Q: What does HSE06 give for the (110) surface of TiVWMn [F-43m] (8.5 Å film) (remark: doubtful: it includes the strain energy of another functional's geometry)?
A: The surface energy γ is 2.83 J/m².

Task: estimate the HSE06 result for the (111) surface of VMo [Fd-3m] (10.5 Å film) (remark: doubtful: it includes the strain energy of another functional's geometry).
Answer: surface energy γ 3.40 J/m²

Task: estimate the PBEsol result for a (001)-oriented surface of La5RuTe4 [No. 87] (t_film = 9.6 Å).
Answer: surface energy γ 0.49 J/m²

Task: estimate the MACE-MPA-0 (machine-learned potential) result for a (010)-oriented surface of Sr3NiAg [No. 12] (t_film = 8.2 Å) (remark: doubtful).
Answer: surface energy γ 0.45 J/m²

Task: estimate the N12 result for the (010) surface of Hg2ZnTe3 [Cc] (20.3 Å film) (remark: doubtful: it includes the strain energy of another functional's geometry).
Answer: surface energy γ 0.14 J/m²

Q: What does SevenNet-0+D3(BJ) (machine-learned potential) give for a (010)-oriented surface of InAl4As2Sb3 [No. 8] (t_film = 4.3 Å)?
A: The surface energy γ is 0.55 J/m².

Q: What does MACE-MPA-0 (machine-learned potential) give for a (010)-oriented surface of HfZr2TiN2 [No. 38] (t_film = 3.8 Å)?
A: The surface energy γ is 1.95 J/m².

Task: estimate the r2SCAN result for a (010)-oriented surface of CuBSe2 [No. 33] (t_film = 3.7 Å).
Answer: surface energy γ 0.25 J/m²

Task: estimate the LDA result for a (010)-oriented surface of La2Co2Ge2N [No. 12] (t_film = 5.9 Å) (remark: doubtful: it includes the strain energy of another functional's geometry).
Answer: surface energy γ 1.65 J/m²

Q: What does r2SCAN give for a (100)-oriented surface of Ga8Al3 [No. 12] (t_film = 12.8 Å)?
A: The surface energy γ is 0.58 J/m².

Task: estimate the PET-OMAD-S (machine-learned potential) result for a (10-10)-oriented surface of Hf2TlC [No. 194] (t_film = 11.5 Å).
Answer: surface energy γ 2.15 J/m²

Task: estimate the PET-MAD-S 1.6 (machine-learned potential) result for a (100)-oriented surface of RuIn3 [No. 62] (t_film = 7.3 Å).
Answer: surface energy γ 1.21 J/m²